{"compound": "YRhAu₂", "space_group": "P4/mmm", "method": "DFT-r2SCAN", "mean Bader effective charge QB of Y [e]": 1.78, "mean Bader effective charge QB of Rh [e]": -0.51, "mean Bader effective charge QB of Au [e]": -0.63}
{"compound": "platinum(II) sulfate", "space_group": "Ibam", "method": "r2SCAN+rVV10", "mean Bader effective charge QB of Pt [e]": 1.03, "mean Bader effective charge QB of S [e]": 4.01, "mean Bader effective charge QB of O [e]": -1.26}
{"compound": "VRu2P", "space_group": "Cmcm", "method": "DFT-r2SCAN", "mean Bader effective charge QB of V [e]": 1.19, "mean Bader effective charge QB of Ru [e]": -0.40, "mean Bader effective charge QB of P [e]": -0.39}
{"compound": "Li4Pd2TlGe", "space_group": "P-4m2", "method": "DFT-r2SCAN", "mean Bader effective charge QB of Li [e]": 0.85, "mean Bader effective charge QB of Pd [e]": -1.11, "mean Bader effective charge QB of Tl [e]": -0.67, "mean Bader effective charge QB of Ge [e]": -0.53}